First-principles data

Formula  Symmetry  Functional  Remark  Result
Mg4Re25  I-43m, No. 217  r2SCAN meta-GGA  -  volume 15.2 Å³ per atom
CuAlTeS  Cc, No. 9  derived from a search for surface states (r2SCAN)  may differ on a face or cut of like energy  share of the crystal's semilocal gap that the face keeps 68 %